Simulation summary

compound	symmetry	theory	result
triclinic MoBr2Cl3	P-1, No. 2	an independent-particle absorption spectrum (r2SCAN+U+rVV10)	theoretical maximum solar cell efficiency for a film 30 nm thick 5.5 %
rhombohedral ordered Mg0.5Hg0.5Te	R3m, No. 160	an independent-particle absorption spectrum (r2SCAN+rVV10, shifted to HSE06's gap)	theoretical maximum solar cell efficiency for a film 30 nm thick 10.38 %; theoretical optical absorption edge minus bandgap 0.04 eV; birefringence value (Δn) at λ = 589 nm 0.005; real part of the complex refractive index at 589 nm 3.04
triclinic CsSb2S4	P-1, No. 2	an independent-particle absorption spectrum (r2SCAN+rVV10, shifted to HSE06's gap)	theoretical maximum solar cell efficiency for a film 30 nm thick 4.8 %; theoretical optical absorption edge minus bandgap 0.51 eV; birefringence value (Δn) at λ = 589 nm 0.532; real part of the complex refractive index at 589 nm 3.03
cubic ordered In0.75Al0.25P	P-43m, No. 215	an independent-particle absorption spectrum (r2SCAN+rVV10, shifted to HSE06's gap)	theoretical maximum solar cell efficiency for a film 30 nm thick 5.7 %; theoretical optical absorption edge minus bandgap 0.03 eV; birefringence value (Δn) at λ = 589 nm 0.000; real part of the complex refractive index at 589 nm 3.37
orthorhombic In2AlN3	Cmc21, No. 36	an independent-particle absorption spectrum (r2SCAN+rVV10, shifted to HSE06's gap)	theoretical maximum solar cell efficiency for a film 30 nm thick 6.2 %; theoretical optical absorption edge minus bandgap 0.03 eV; birefringence value (Δn) at λ = 589 nm 0.041; real part of the complex refractive index at 589 nm 2.64
monoclinic CuSbS3	P21/c, No. 14	an independent-particle absorption spectrum (r2SCAN+rVV10, shifted to HSE06's gap)	theoretical maximum solar cell efficiency for a film 30 nm thick 12.4 %; theoretical optical absorption edge minus bandgap 0.15 eV; birefringence value (Δn) at λ = 589 nm 0.836; real part of the complex refractive index at 589 nm 3.98
monoclinic RbMo3Br7	Cc, No. 9	an independent-particle absorption spectrum (r2SCAN+U+rVV10)	theoretical maximum solar cell efficiency for a film 30 nm thick 3.7 %